Within HSE06, substitutional Sr on the Al site in ordered Ga$_{0.25}$Al$_{0.75}$P (No. 215) (atomically ordered alloy) is found to have a shortest Sr–P bond length, q = +1 of 2.82 Å, a magnitude of the Sr displacement from its lattice site for defect charge +1 of 0.49 Å, a shortest Sr–P bond length, q = 0 of 2.78 Å and a magnitude of the Sr displacement from its lattice site for defect charge 0 of 0.41 Å.